Computed values

Calculations on the gas-phase dissociative electron attachment e⁻ + RhCp(PMe3) → Rh(PMe3) + Cp⁻ with B2GP-PLYP-D3(BJ)//ωB97X-D3(BJ) (remark: not checked against measurements; a ground state's spin is unsure) yield a 0 K thermochemical limit for the reaction of 1.11 eV.
Calculations on the WBr4 + Br⁺ + 2e⁻ channel in the electron ionization of gas-phase WBr5 with PBE0-D3(BJ)//ωB97X-D3(BJ) (remark: not checked against measurements) yield a 0 K thermochemical limit for the reaction of 13.84 eV.
Calculations on the gas-phase dissociative ionization e⁻ + C2F5COF → CF3CFCFO⁺ + F + 2 e⁻ (parent molecule: pentafluoropropionyl fluoride) with B2GP-PLYP-D3(BJ)//ωB97X-D3(BJ) (remark: this method's mean absolute error is over its lab check's limit) yield a 0 K thermochemical limit for the reaction of 14.76 eV.
With PBE0-D3(BJ)//ωB97X-D3(BJ), we obtain for the gas-phase ion-pair formation e⁻ + InH2(NHMe) → InH2⁻ + NHMe⁺ (rearranged) + e⁻ (remark: not checked against measurements) a 0 K thermochemical limit for the reaction of 7.60 eV.
Calculations on the reaction HNO$_{3}$(g) + e⁻ → HONO⁻(g) + O(g) (parent molecule: nitric acid) with PBE0-D3(BJ)//ωB97X-D3(BJ) (remark: not checked against measurements) yield a 0 K thermochemical limit for the reaction of 2.96 eV.
Calculations on the gas-phase DEA channel AsH(CH=CH2) + e⁻ → C$_{2}$H$_{3}$⁻ + AsH with B2GP-PLYP-D3(BJ)//ωB97X-D3(BJ) (remark: not checked against measurements) yield a 0 K thermochemical limit for the reaction of 2.38 eV.
Calculations on the ionizing collision of an electron with a free RhCl(CO) molecule producing Rh(CO) + Cl⁺ + 2e with ωB97M-V//ωB97X-D3(BJ) (remark: not checked against measurements; a ground state's spin is unsure) yield a 0 K thermochemical limit for the reaction of 16.27 eV.
Calculations on the gas-phase dissociative electron attachment e⁻ + BCl3(NMe3) → BCl2(NMe3) + Cl⁻ with r2SCAN-D4//ωB97X-D3(BJ) (remark: not checked against measurements) yield a 0 K thermochemical limit for the reaction of 1.18 eV.